Computed values

PbRbI3 (#140), constrained to the CsPbI3 lattice by HSE06 -> computed band gap 2.17 eV